When orthorhombic VCrRhIr (Pmmm) is calculated with r²SCAN, the shear modulus is 124 GPa, the Young's modulus is 317 GPa, the Poisson ratio is 0.28, the density is 12.2 g/cm³, the hydrostatic bulk modulus is 241 GPa and the universal anisotropy index is 0.47.
We ran r²SCAN on orthorhombic LaCrSi (Pnma) and found that its shear modulus is 47.6 GPa, its Young's modulus is 116 GPa, its Poisson ratio is 0.22, its density is 5.51 g/cm³, its hydrostatic bulk modulus is 68.3 GPa and its universal anisotropy index is 0.41.
When orthorhombic Sc2NiS (Cmcm) is calculated with r²SCAN, the shear modulus is 48.1 GPa, the Young's modulus is 125 GPa, the Poisson ratio is 0.30, the density is 4.37 g/cm³, the hydrostatic bulk modulus is 104 GPa and the universal anisotropy index is 0.64.
When monoclinic CsV2SbO8 (P2_1/c) is calculated with r²SCAN, the shear modulus is 16.5 GPa, the Young's modulus is 40.9 GPa, the Poisson ratio is 0.24, the density is 4.08 g/cm³, the hydrostatic bulk modulus is 21.4 GPa and the universal anisotropy index is 2.3.
When triclinic CoFeTi4S8 (P-1) is calculated with r²SCAN, the shear modulus is 53.6 GPa, the Young's modulus is 130 GPa, the Poisson ratio is 0.21, the density is 4.01 g/cm³, the hydrostatic bulk modulus is 74.9 GPa and the universal anisotropy index is 0.27.
When monoclinic Cu4AuAl (C2/m) is calculated with r²SCAN, the shear modulus is 44.8 GPa, the Young's modulus is 123 GPa, the Poisson ratio is 0.37, the density is 10.2 g/cm³, the hydrostatic bulk modulus is 154 GPa and the universal anisotropy index is 2.6.
We ran r²SCAN on tetragonal AgAu (I4_1/amd) and found that its shear modulus is 29.2 GPa, its Young's modulus is 81.4 GPa, its Poisson ratio is 0.39, its density is 14.5 g/cm³, its hydrostatic bulk modulus is 127 GPa and its universal anisotropy index is 0.97.
When tetragonal Rh3GaAl2 (P4/mmm) is calculated with r²SCAN, the shear modulus is 104 GPa, the Young's modulus is 268 GPa, the Poisson ratio is 0.29, the density is 9.00 g/cm³, the hydrostatic bulk modulus is 216 GPa and the universal anisotropy index is 0.04.